First-principles data

Ru(0001) surface of hcp Ru with one chemisorbed S atom per cell, 101 Å² surface cell by DFT (r2SCAN) → mean Ru-S bond length at the interface with the substrate, added-atom bonds only 2.30 Å